compound & space group & method & polycrystalline P-wave velocity [km s⁻¹] & polycrystalline transverse sound velocity [km s⁻¹] & θD from elastic constants [K] \\
\hline
Hg3Al3S3I2Br & P31m & optB88-vdW & 2.618 & 1.451 & 155.8 \\
Ca₆Se₃Te₂S & C2/m & GGA-PBEsol & 4.777 & 2.824 & 311.6 \\
In₄Ni₄Bi₃Sb & P4̄3m & GGA-PBEsol & 3.582 & 1.694 & 205.9 \\
Sc₂MoAl₂Ga & C2/m & GGA-PBEsol & 6.466 & 3.745 & 476.7 \\
MoW₃C₄ & Cm & r²SCAN & 4.949 & 2.632 & 389.9 \\
ZnTiF₆ & Fm3̄m & PET-MAD-S 1.6 (machine-learned potential) & 6.499 & 3.321 & 453.5 \\
Si₂TeS₃ & C2 & GGA-PBEsol & 3.807 & 2.276 & 257.3 \\
Mg₂Zn₄Se₃S₂Te & P1 & HSE & 4.587 & 2.368 & 273.8 \\